First-principles data

GGA-PBEsol gives MnCo2ZnF8 in #6 a largest spin moment on one atom of 4.488 μB.

GGA-PBEsol predicts that the V_{Si}⁰ defect (site 1 of 2) in SiO2 in #2 (36-atom cell) (remark: doubtful: differences from other cells or methods may come from unequal k-meshes, smearings or other settings) has a largest spin moment on one atom of 0.796 μB.

GGA-PBEsol predicts that an isolated sheet of CrOCl has a largest spin moment on one atom of 2.375 μB.

GGA-PBEsol gives Cu2Ti3CrS8 in R-3m a largest spin moment on one atom of 2.594 μB and an energy of mixing from CuTi2S4 and CuCr2S4 in the Fd-3m structure of -0.343 meV/atom.

GGA-PBE predicts that a (1 0 0)-oriented NiFe surface in #12 (4.1 Å film) (remark: doubtful: differences from other cells or methods may come from unequal k-meshes, smearings or other settings) has a largest spin moment on one atom of 2.744 μB.

PW91+U predicts that NaFeO2 in #12 has a largest spin moment on one atom of 4.213 μB. Experiment gives NaFeO2 (β, Pna21) an ordered moment of 4.2 μB (for Fe, 290 K).

vdW-DF-cx predicts that Y2Mn2O7 in #227 has a largest spin moment on one atom of 2.700 μB.

GGA-PBEsol predicts that Ni4TiSiO8 in #216 has a largest spin moment on one atom of 1.514 μB.

GGA-PBEsol gives the V_{Cr}⁰ defect in CrFeO3 in #148 (40-atom cell) a largest spin moment on one atom of 3.457 μB.

r²SCAN gives the Ti_{Y} defect in YNbO4 in #13 (1 in 4) (remark: doubtful: differences from other cells or methods may come from unequal k-meshes, smearings or other settings) a largest spin moment on one atom of 0.684 μB.

r2SCAN+rVV10 gives the (1 0 0) facet of VO2(R) (6.8 Å film) (remark: doubtful: differences from other cells or methods may come from unequal k-meshes, smearings or other settings) a largest spin moment on one atom of 1.220 μB.

optB86b-vdW predicts that H4MnO2BrCl in #8 (remark: not the ground state) has a largest spin moment on one atom of 4.447 μB.